Computed values

pristine p(2×2)-reconstructed Si(100) with buckled dimers, surface Si atom (bonded to 3 Si, and to F of the adsorbate; 0.3 Å below the adsorbate-free surface's top heavy atom) beside reacted SiMe3F (split into C3H9Si (on Si) and F (on Si)), θ = 0.85 nm⁻² by r²SCAN+rVV10 (remark: other products may be lower) -> lower end of the Si–Si bond-length range 2.36 Å, largest bonded Si–Si distance 2.41 Å, Si(surface)-F(adsorbate) bond distance 1.62 Å